Computed values

r2SCAN gives the orthorhombic zirconium molybdenum germanide ZrMoGe(010) surface (No. 62) (3.5 Å slab) an electronic density of states near the Fermi level (within about 0.2 eV) of 0.535 states/eV per atom. HSE06 predicts that the hexagonal Hf2CSe(11-20) surface (No. 194) (6.8 Å slab) has an electronic density of states near the Fermi level (within about 0.2 eV) of 0.432 states/eV per atom. r2SCAN predicts that a (100) film of TaCoNi2 (about 7 Å thick) has an electronic density of states near the Fermi level (within about 0.2 eV) of 1.029 states/eV per atom. r2SCAN gives the (110) face of cubic NbCo2Cu intermetallic (No. 225) (10.2 Å slab) an electronic density of states near the Fermi level (within about 0.2 eV) of 0.748 states/eV per atom.